Simulation summary

| Compound | Case | Method | Remark | Result |
|---|---|---|---|---|
| NH-terminated TiN(111) with NH at every N site of the next layer | reaction N-H* + AlMe3 → N-AlMe2* + CH4 (first ligand exchange), 0.93 nm² simulation cell | r2SCAN+rVV10 | not checked against measurements | energy of adsorption before reaction, with negative values for bound states -1.00 eV; E(separated products) − E(separated reactants) -1.94 eV; E(adsorbed products) − E(separated reactants), before desorption -2.13 eV; desorption energy E_des (gaseous product) 0.19 eV |
| hydroxylated monoclinic HfO2(-111), with 2.3 terminal OH, 2.3 bridging OH and 2.3 H2O per nm² | reaction O-H* + SiH(NMe2)3 → O-SiH(NMe2)2* + HNMe2 (first ligand exchange), 1.31 nm² cell | ωB97M-V//r2SCAN+rVV10 | not checked against measurements | energy of adsorption before reaction, with negative values for bound states -0.91 eV; E(separated products) − E(separated reactants) -1.03 eV; E_rxn at the most stable site found (separated products vs. separated reactants) -1.50 eV; E(adsorbed products) − E(separated reactants), before desorption -1.62 eV; desorption energy E_des (gaseous product) 0.60 eV |
| clean α-Al2O3(0001) surface | etch step NF3(g) → F (on 1 Al) + NF2 (on 1 O), with the surface's O-Al and O-Al formed (NF3 breaking its N-F bond), in-plane supercell area: 1.37 nm2 | r2SCAN+rVV10 | not checked against measurements | energy of adsorption before the reaction step (negative if bound) -0.60 eV; reaction energy with the separated reactants as the zero of energy -2.00 eV; energy of reaction ΔEr for the same dissociation to the most energetically favorable product found (referenced to separated reactants, bonding not necessarily as written) -2.29 eV |
| clean (110) surface of GaAs | reaction Sb(CH3)3(g) → Sb(CH3)2* + CH3* (dissociative adsorption; Sb(CH3)2 goes to the As atom and CH3 to the Ga atom) at two bonded surface atoms (bare Ga and bare As), 1.35 nm² simulation cell | HSE06-D3(BJ)//r2SCAN+rVV10 | not checked against measurements | energy of adsorption before reaction, with negative values for bound states -1.41 eV; reaction energy with the separated reactants as the zero of energy, to the product -1.71 eV |
| bare InP(110) | etch step CHF3(g) → CHF2 (on 1 P) + F (on 1 In) (CHF3 breaking its C-F bond), 1.47 nm² cell | rev-vdW-DF2//r2SCAN+rVV10 | not checked against measurements | energy of adsorption before the reaction step (negative if bound) -0.26 eV; reaction energy with the separated reactants as the zero of energy -0.76 eV |
| pristine GaP(110) | reaction H2S(g) → SH* + H* (dissociative adsorption; SH goes to the Ga atom and H to the P atom) at two bonded surface atoms (bare Ga and bare P), computational cell spanning 1.25 nm^2 | rev-vdW-DF2//r2SCAN+rVV10 | not checked against measurements | energy change on reactant adsorption (adsorbed minus separated) -0.88 eV; E_rxn of the product vs. separated reactants -1.13 eV |
| F/Ge(100)-(2×1) with F-Ge-Ge-F dimers | etch step (*Ge)2(*GeF)GeF + MeOH(g) → (*Ge)2(*GeF)Ge(OCH3) + HF(g) (MeOH replacing F), lateral cell size: 1.28 nm² | HSE06-D3(BJ)//r2SCAN+rVV10 with a ωB97M-V cluster correction | not checked against measurements | energy change on adsorption of the intact reactant (negative if bound) -0.69 eV; net energy change from isolated reactants to isolated products -0.02 eV; reaction energy ΔEr (free reactants to adsorbed products, desorption excluded) -0.60 eV; desorption energy E_des of the volatile product 0.58 eV |
| InF3(01-12) | ligand transfer F* + AlCl(CH3)2 → Cl* + AlF(CH3)2, which hands Cl to a top In atom (originally bonded to 6 F; already with 1 Cl in place of as many F), 1.17 nm² cell | RPBE//r2SCAN+rVV10 | not checked against measurements | energy of adsorption before the reaction step (negative if bound) -1.18 eV |